{"compound": "IrO6Y3", "space_group": "R-3, No. 148", "method": "HSE06, with r2SCAN's spin-orbit correction", "calculated bandgap of the photodiode absorber [eV]": 3.65}